| Crystal | Symmetry | Functional | Result |
|---|---|---|---|
| ordered Cs1.5K0.5TeO4 | P-3m1, trigonal | r²SCAN | conduction-band density-of-states effective mass 0.61 m0; effective DOS Nc (T = 300 K) 1.2e+19 cm^-3; energy of the next conduction band above the lowest one 0.77 eV; hole effective mass mh* 13 m0; density-of-states mass md* for holes 15 m0; effective valence band density of states (300 K) 1.5e+21 cm^-3 |
| Li5TcN4 | Pmmn, orthorhombic | r²SCAN | conduction-band density-of-states effective mass 1.8 m0; effective DOS Nc (T = 300 K) 6.2e+19 cm^-3; energy of the next conduction band above the lowest one 0.21 eV; hole effective mass mh* 2.2 m0; density-of-states mass md* for holes 2.7 m0; effective valence band density of states (300 K) 1.1e+20 cm^-3 |
| Ca2Pb3(AsO4)3Cl | P63/m, hexagonal | r²SCAN | conduction-band density-of-states effective mass 2.5 m0; effective DOS Nc (T = 300 K) 9.8e+19 cm^-3; energy of the next conduction band above the lowest one 0.10 eV; hole effective mass mh* 2.0 m0; density-of-states mass md* for holes 3.9 m0; effective valence band density of states (300 K) 1.9e+20 cm^-3 |
| RbMg4Sb3 | P4/mmm, tetragonal | r2SCAN+rVV10 | conduction-band density-of-states effective mass 0.39 m0; effective DOS Nc (T = 300 K) 6.1e+18 cm^-3; energy of the next conduction band above the lowest one 0.86 eV; hole effective mass mh* 0.65 m0; density-of-states mass md* for holes 1.6 m0; effective valence band density of states (300 K) 5.1e+19 cm^-3 |
| lutetium pyrogermanate | P-1, triclinic | r²SCAN | conduction-band density-of-states effective mass 0.40 m0; effective DOS Nc (T = 300 K) 6.3e+18 cm^-3; energy of the next conduction band above the lowest one 1.31 eV; hole effective mass mh* 4.3 m0; density-of-states mass md* for holes 5.8 m0; effective valence band density of states (300 K) 3.5e+20 cm^-3 |
| HgInGaSe4 | I-4, tetragonal | r2SCAN+rVV10 | conduction-band density-of-states effective mass 0.13 m0; effective DOS Nc (T = 300 K) 1.2e+18 cm^-3; energy of the next conduction band above the lowest one 1.41 eV; hole effective mass mh* 0.72 m0; density-of-states mass md* for holes 1.7 m0; effective valence band density of states (300 K) 5.4e+19 cm^-3 |
| 1T-vanadium(II) chloride | - | r2SCAN+U+rVV10 | conduction-band density-of-states effective mass 14 m0; effective DOS Nc (T = 300 K) 1.3e+21 cm^-3; energy separation to the next conduction band of the same spin 0.00 eV; hole effective mass mh* 12 m0; density-of-states mass md* for holes 17 m0; effective valence band density of states (300 K) 1.8e+21 cm^-3 |
| RbAmO3 | Pm-3m, cubic | r²SCAN | conduction-band density-of-states effective mass 8.8 m0; effective DOS Nc (T = 300 K) 6.6e+20 cm^-3; energy separation to the next conduction band of the same spin 0.00 eV; hole effective mass mh* 1.9 m0; density-of-states mass md* for holes 4.8 m0; effective valence band density of states (300 K) 2.6e+20 cm^-3 |
| MnP2O7 | P63/m, hexagonal | r2SCAN+U | conduction-band density-of-states effective mass 9.6 m0; effective DOS Nc (T = 300 K) 7.4e+20 cm^-3; energy separation to the next conduction band of the same spin 0.00 eV; separation between the spin-up and spin-down conduction band minima 0.82 eV; hole effective mass mh* 4.8 m0; density-of-states mass md* for holes 6.2 m0 |
| Ba2Cu2Se2S | C2/m | r2SCAN+rVV10 | conduction-band density-of-states effective mass 0.76 m0; effective DOS Nc (T = 300 K) 1.7e+19 cm^-3; energy of the next conduction band above the lowest one 0.57 eV; hole effective mass mh* 1.1 m0; density-of-states mass md* for holes 2.1 m0; effective valence band density of states (300 K) 7.7e+19 cm^-3 |
| Li2HfI6 | R-3, rhombohedral | r2SCAN+rVV10 | conduction-band density-of-states effective mass 5.0 m0; effective DOS Nc (T = 300 K) 2.8e+20 cm^-3; energy of the next conduction band above the lowest one 0.08 eV; hole effective mass mh* 1.1 m0; density-of-states mass md* for holes 1.8 m0; effective valence band density of states (300 K) 5.8e+19 cm^-3 |
| Na3Li3Cr2F12 | Ia-3d | r2SCAN+U | conduction-band density-of-states effective mass 13 m0; effective DOS Nc (T = 300 K) 1.2e+21 cm^-3; energy separation to the next conduction band of the same spin 0.00 eV; separation between the spin-up and spin-down conduction band minima 0.84 eV; density-of-states mass md* for holes 20 m0; effective valence band density of states (300 K) 2.2e+21 cm^-3 |
| Cs3TiF7 | P4/mbm | r²SCAN | conduction-band density-of-states effective mass 36 m0; effective DOS Nc (T = 300 K) 5.4e+21 cm^-3; energy of the next conduction band above the lowest one 0.00 eV; hole effective mass mh* 3.3 m0; density-of-states mass md* for holes 16 m0; effective valence band density of states (300 K) 1.7e+21 cm^-3 |
| Fr2KInF6 | Fm-3m | r²SCAN | conduction-band density-of-states effective mass 0.46 m0; effective DOS Nc (T = 300 K) 7.9e+18 cm^-3; energy of the next conduction band above the lowest one 2.67 eV; hole effective mass mh* 6.4 m0; density-of-states mass md* for holes 26 m0; effective valence band density of states (300 K) 3.3e+21 cm^-3 |
| Zn3Ga2Cr12Se24 | I-4m2 | r²SCAN | conduction-band density-of-states effective mass 0.14 m0; effective DOS Nc (T = 300 K) 1.3e+18 cm^-3; energy separation to the next conduction band of the same spin 0.75 eV; separation between the spin-up and spin-down conduction band minima 0.43 eV; hole effective mass mh* 6.0 m0; density-of-states mass md* for holes 5.3 m0 |
| Ce2O(CN2)2 | C2/c | r²SCAN | conduction-band density-of-states effective mass 13 m0; effective DOS Nc (T = 300 K) 1.1e+21 cm^-3; energy separation to the next conduction band of the same spin 0.00 eV; separation between the spin-up and spin-down conduction band minima 0.55 eV; density-of-states mass md* for holes 28 m0; effective valence band density of states (300 K) 3.7e+21 cm^-3 |
| CsGaCrF6 | Imma | r2SCAN+U | conduction-band density-of-states effective mass 0.57 m0; effective DOS Nc (T = 300 K) 1.1e+19 cm^-3; energy separation to the next conduction band of the same spin 0.84 eV; separation between the spin-up and spin-down conduction band minima 0.59 eV; hole effective mass mh* 9.9 m0; density-of-states mass md* for holes 6.1 m0 |
| Rb3Pr2AcTe6 | C2/m, monoclinic | r2SCAN+rVV10 | conduction-band density-of-states effective mass 1.2 m0; effective DOS Nc (T = 300 K) 3.4e+19 cm^-3; energy of the next conduction band above the lowest one 0.24 eV; hole effective mass mh* 0.66 m0; density-of-states mass md* for holes 1.2 m0; effective valence band density of states (300 K) 3.4e+19 cm^-3 |
| CdIrF6 | R-3, rhombohedral | r²SCAN | conduction-band density-of-states effective mass 13 m0; effective DOS Nc (T = 300 K) 1.2e+21 cm^-3; energy separation to the next conduction band of the same spin 2.38 eV; separation between the spin-up and spin-down conduction band minima 2.18 eV; hole effective mass mh* 9.6 m0; density-of-states mass md* for holes 16 m0 |
| TlIrH2Cl8 | P-1, triclinic | r2SCAN+rVV10 | conduction-band density-of-states effective mass 7.0 m0; effective DOS Nc (T = 300 K) 4.7e+20 cm^-3; energy of the next conduction band above the lowest one 1.06 eV; hole effective mass mh* 3.6 m0; density-of-states mass md* for holes 5.6 m0; effective valence band density of states (300 K) 3.3e+20 cm^-3 |
| BaNiNpS3 | Cmcm | r²SCAN | conduction-band density-of-states effective mass 0.45 m0; effective DOS Nc (T = 300 K) 7.7e+18 cm^-3; energy separation to the next conduction band of the same spin 0.47 eV; separation between the spin-up and spin-down conduction band minima 0.73 eV; hole effective mass mh* 3.4 m0; density-of-states mass md* for holes 3.1 m0 |
| ordered Ba0.25Sr0.25Ca0.5Cl2 | P2/m, monoclinic | r2SCAN+rVV10 | conduction-band density-of-states effective mass 0.64 m0; effective DOS Nc (T = 300 K) 1.3e+19 cm^-3; energy of the next conduction band above the lowest one 0.25 eV; hole effective mass mh* 5.1 m0; density-of-states mass md* for holes 5.1 m0; effective valence band density of states (300 K) 2.9e+20 cm^-3 |
| RbKCuCl4 | P21/m | r2SCAN+rVV10 | conduction-band density-of-states effective mass 12 m0; effective DOS Nc (T = 300 K) 1.1e+21 cm^-3; energy separation to the next conduction band of the same spin 0.00 eV; hole effective mass mh* 47 m0; density-of-states mass md* for holes 16 m0; effective valence band density of states (300 K) 1.6e+21 cm^-3 |
| H5IO6 | P21/c, monoclinic | r2SCAN+rVV10 | conduction-band density-of-states effective mass 0.67 m0; effective DOS Nc (T = 300 K) 1.4e+19 cm^-3; energy of the next conduction band above the lowest one 0.24 eV; hole effective mass mh* 13 m0; density-of-states mass md* for holes 14 m0; effective valence band density of states (300 K) 1.3e+21 cm^-3 |